Computed values

According to r2SCAN+D3(BJ), SSnTe (P63mc) (+1% [1-100] uniaxial strain) has a lowest q = 0 optical phonon frequency ν_opt (minus sign if imaginary) of 24.66 cm^-1.

According to MS2, Ca4PdZn (P4/mmm) (remark: doubtful: it includes the strain energy of another functional's geometry) has a formation enthalpy of -0.24 eV atom⁻¹.

According to MACE-MPA-0 (machine-learned potential), GaHf2O (R3m) (constrained to the Ti2GaO lattice) (remark: without LO-TO splitting) has a highest phonon wavenumber at q = 0 (without LO–TO splitting) of 517 cm^-1.

According to HSE, CsCN (Pmmn) has a volume of 31.9 Å3/atom.

At the HSE level, Ru3Ti4W (P4/mmm) shows a DOS near EF (about ±0.2 eV) of 0.368 states/eV per atom.

At the rVV10 level, Bi2S3Sb2Se3 (R3m) shows an electron effective mass of 0.18 m0.

According to LDA, α-O (C2/m) has a lowest q = 0 optical phonon frequency ν_opt (minus sign if imaginary) of 137.4 cm^-1.

According to PET-MAD-S 1.6 (machine-learned potential), CdHg5S2Se4 (P1) (+1% biaxial strain in the (001) plane, other dimensions held) has a lowest q = 0 optical phonon frequency ν_opt (minus sign if imaginary) of 20.53 cm^-1.

At the HSE level, scheelite-type O4SiZr shows a calculated minimum direct band gap of 6.110 eV.

According to HSE, MgMn2Se2Te (Imm2) (remark: not the ground state) has a lowest q = 0 optical phonon frequency ν_opt (minus sign if imaginary) of 56.79 cm^-1.

According to M06-2X, CuAuIn2S4 (I-4) has a calculated minimum direct band gap of 3.544 eV.

According to PET-OMat-S (machine-learned potential), L12 Al3Y has a volume of 19.4 Å3/atom.